Computed values

r²SCAN gives the recoil ejection of Hf from the surface of aminated monoclinic HfO2(001) with 3.8 bridging NH2 and 3.8 bridging OH per nm² (Hf launched straight out along the surface normal, 5×Hf-O + 1×Hf-N bonds, 2.15 Å under the highest atom, A = 1.06 nm², T = 0 K) a mean length of its Hf-O bonds to the surface before the kick of 2.08 Å, a bond length d_Hf–N to the substrate before the impulse of 2.20 Å, a q(Hf) of the kicked atom (Bader partitioning, before recoil) of 2.56 e, an avg. Bader charge (bonded N neighbors, pre-kick) of -1.41 e and an avg. Bader charge (bonded O neighbors, pre-kick) of -1.32 e.